DFT (r2SCAN) run on Ga2V6C (#139), +1.5% equibiaxial strain in (100), other strain components zero finished: average distance from each atom to its closest neighbor = 2.176 Å, shortest center-to-vertex distance in the C coordination polyhedron = 1.992 Å, maximum first-shell C–neighbour separation r_max = 2.055 Å
r2SCAN+rVV10 run on Pt2TiSe5Te (#8), using the ZrPt2Se5Te cell parameters finished: average distance from each atom to its closest neighbor = 2.522 Å, mean distance d_avg of the 8 nearest atoms from the Ti site = 2.808 Å
DFT (r2SCAN) run on CdAg7 (#225), using the Ag7In cell parameters finished: average distance from each atom to its closest neighbor = 2.930 Å, mean distance d_avg of the 12 nearest atoms from the Cd site = 2.930 Å
DFT (PBEsol) run on Fe3Sr2O5 (#71), using the Sr2Cu3O5 cell parameters finished: average distance from each atom to its closest neighbor = 2.056 Å, average first-shell bond length around the Fe site = 2.015 Å
DFT (PBEsol) run on BiCoRh2 (#139), 120° magnetic spiral finished: average distance from each atom to its closest neighbor = 2.741 Å
DFT (r2SCAN) run on CoB (#62), +3% shear, axes [100] and [010] finished: average distance from each atom to its closest neighbor = 1.948 Å, shortest center-to-vertex distance in the Co coordination polyhedron = 2.065 Å, maximum first-shell Co–neighbour separation r_max = 2.162 Å
hybrid DFT (HSE06) run on SrCuSF (P4/nmm), -3.6% uniaxial strain along [001], other dimensions held finished: average distance from each atom to its closest neighbor = 2.424 Å, shortest center-to-vertex distance in the Cu coordination polyhedron = 2.407 Å, maximum first-shell Cu–neighbour separation r_max = 2.407 Å
DFT (r2SCAN) run on Cu2Hf (#139), using the HfAu2 cell parameters finished: average distance from each atom to its closest neighbor = 2.863 Å, mean distance d_avg of the 10 nearest atoms from the Cu site = 2.895 Å